| compound | system | functional | remark | back-bond strength as mean ICOHP before modification, Pd–Pd bonds that stay intact at surface Pd bonding to 1 added Cl [eV] | final-state average ICOHP of the unbroken back bonds to Pd of surface Pd atoms having 1 added Cl neighbors [eV] |
|---|---|---|---|---|---|
| Cl adsorbed on clean Pd(111), coverage 7.6 nm⁻² | simulation cell with a 0.79 nm² cross-section parallel to the surface | r2SCAN+rVV10 | from a provisional projection; its electronic state is in doubt; r2SCAN+rVV10's magnetism here may be an artefact | -0.91 | -0.84 |